[r2SCAN] RhO(PO4) [C2/c]: mean Bader basin volume V_Bader of Rh = 10.1 Å3, mean Bader basin volume V_Bader of P = 2.8 Å3, mean Bader basin volume V_Bader of O = 13.8 Å3
[r²SCAN+rVV10] monoclinic C₁₁H₁₆O₂ [P2₁]: mean Bader basin volume V_Bader of C = 9.6 Å3, mean Bader basin volume V_Bader of H = 6.0 Å3, mean Bader basin volume V_Bader of O = 15.8 Å3
[r2SCAN] monoclinic Rh₅CuIn₆ [P2/m]: mean Bader basin volume V_Bader of Rh = 18.2 Å3, mean Bader basin volume V_Bader of Cu = 13.8 Å3, mean Bader basin volume V_Bader of In = 15.5 Å3
[r2SCAN] monoclinic Ce₆Os₂Pb [C2/m]: mean Bader basin volume V_Bader of Ce = 23.5 Å3, mean Bader basin volume V_Bader of Os = 25.7 Å3, mean Bader basin volume V_Bader of Pb = 41.1 Å3
[r2SCAN] LaZr2Zn9 [R-3m]: mean Bader basin volume V_Bader of La = 21.9 Å3, mean Bader basin volume V_Bader of Zr = 17.1 Å3, mean Bader basin volume V_Bader of Zn = 16.5 Å3
[r2SCAN] monoclinic Ca₃Pd₄Zn₂ [C2/m]: mean Bader basin volume V_Bader of Ca = 14.7 Å3, mean Bader basin volume V_Bader of Pd = 26.3 Å3, mean Bader basin volume V_Bader of Zn = 18.8 Å3
[r²SCAN+rVV10] tetradymite-type Bi₂Te₂Se [R3̄m]: mean Bader basin volume V_Bader of Bi = 26.1 Å3, mean Bader basin volume V_Bader of Te = 41.2 Å3, mean Bader basin volume V_Bader of Se = 30.7 Å3
[r2SCAN] orthorhombic Sc₃RhGa₂AlSn₂ [Amm2]: mean Bader basin volume V_Bader of Sc = 12.3 Å3, mean Bader basin volume V_Bader of Rh = 25.8 Å3, mean Bader basin volume V_Bader of Ga = 18.4 Å3, mean Bader basin volume V_Bader of Al = 10.4 Å3, mean Bader basin volume V_Bader of Sn = 32.3 Å3
[r²SCAN+rVV10] Tl2Ac2NpS6 [C2/m]: mean Bader basin volume V_Bader of Tl = 32.9 Å3, mean Bader basin volume V_Bader of Ac = 25.2 Å3, mean Bader basin volume V_Bader of Np = 19.4 Å3, mean Bader basin volume V_Bader of S = 33.5 Å3
[r²SCAN+U] Mn2V3O8 [C2/m]: mean Bader basin volume V_Bader of Mn = 10.8 Å3, mean Bader basin volume V_Bader of V = 6.9 Å3, mean Bader basin volume V_Bader of O = 12.6 Å3
[r2SCAN] CsCl-type TmCd: mean Bader basin volume V_Bader of Tm = 18.4 Å3, mean Bader basin volume V_Bader of Cd = 30.9 Å3
[r²SCAN+rVV10] rhombohedral C₁₆H₂₄CoKO₁₀ [R3]: mean Bader basin volume V_Bader of K = 20.9 Å3, mean Bader basin volume V_Bader of Co = 13.8 Å3, mean Bader basin volume V_Bader of H = 6.5 Å3, mean Bader basin volume V_Bader of C = 8.8 Å3, mean Bader basin volume V_Bader of O = 16.0 Å3